When RbHg3Cd3GeAs3S12 (R3) is calculated with r²SCAN+rVV10, the G-modulus is 12 GPa and the Young's modulus (Y) is 32 GPa. When Sr4PdH3O3 (I4mm) is calculated with r²SCAN+rVV10, the G-modulus is 42 GPa and the Young's modulus (Y) is 107 GPa.